Simulation summary

## uncovered (0001) face of ruthenium, surface Ru atom (bonded to 9 Ru, and to As of the adsorbate; 0.1 Å above the adsorbate-free surface's top heavy atom) beside intact adsorbed AsH3, surface coverage 0.99 nm⁻²
PBEsol ΔSCF on r2SCAN+rVV10 geometries results
remark: its lab check passed, but had no case like this; at best metastable, as a reacted form is lower
BE(Ru 3d5/2) relative to the Fermi edge with single-line experimental calibration: 279.73 eV
Ru 3d5/2 binding energy shift relative to the substrate peak: -0.26 eV